Calculated properties

scalar-relativistic r2SCAN run on isolated C⁰–Sn⁰ atom pair, carbon projectile, tin target at rest, energies in the laboratory system, classical scattering by the repulsive branch of the lowest state identified (remark: not checked against measurements) finished: −(1/N)(dE/dx)_n at E = 110 eV = 49.9 eV Å², −(1/N)(dE/dx)_n at E = 330 eV = 86.1 eV Å², −(1/N)(dE/dx)_n at E = 1101 eV = 139 eV Å², −(1/N)(dE/dx)_n at E = 3304 eV = 182 eV Å²
r²SCAN run on α-quartz SiO₂, substitutional H on the O site (H_O) finished: no. of unpaired e⁻ (charge +1) = 0.0, no. of unpaired e⁻ (charge 0) = 1, no. of unpaired e⁻ (charge -1) = 0.0, H site-projected magnetic moment inside the PAW augmentation sphere, defect charge 0 = 0.00 μ_B
r²SCAN run on C (space group Fd3̄m), PKA on the C sublattice, PKA bonded to 4 C, 184-atom supercell, T = 0 K, recoil about 3° off [1̄1̄1̄] and 69° from the direction to a bonded neighbor, impact parameter 0.2 Å with the C atom 4.6 Å ahead, single trajectory at a PKA energy of 32.6 eV (remark: not checked against measurements; run without spin, though a magnetic state lies lower) finished: E_stored (relaxed defect configuration) = 18.31 eV
HSE run on O_i in a-In-Ga-Zn-O (In:Ga:Zn = 3:1:1), at a site where it rests at charge 0 as a peroxide ion, with O bonded to Zn at 1.97 Å, Ga at 2.04 Å, and O bonded to In at 2.09 Å, In at 2.19 Å, Fermi level at the conduction band minimum, against ½O2 (remark: a learned potential made the glass; not checked against measurements, and a related check on crystals missed; one site in one model) finished: formation energy at charge 0 = 0.61 eV, formation energy at charge -2 = -0.12 eV